First-principles data

Formula; Case; Theory; Remark; Mean size of the quadrupole coupling C_Q of ⁶⁷Zn (highest of 8 quenched samples) [MHz]; Scatter (1σ) of the mean size of the quadrupole coupling C_Q of ⁶⁷Zn (over 8 quenched samples) [MHz]; Mean size of the quadrupole coupling C_Q of ⁷¹Ga (mean over 8 quenched samples) [MHz]; Mean size of the quadrupole coupling C_Q of ⁷¹Ga (lowest of 8 quenched samples) [MHz]; Mean size of the quadrupole coupling C_Q of ⁷¹Ga (highest of 8 quenched samples) [MHz]; Scatter (1σ) of the mean size of the quadrupole coupling C_Q of ⁷¹Ga (over 8 quenched samples) [MHz]
a-InGaZnO4 at a low density of 4.75 g/cm³; without defects; HSE06 on r²SCAN geometries; "such values missed their lab check; a learned potential made the glass"; 33.1; 2.6; 18.2; 16.9; 19.5; 0.9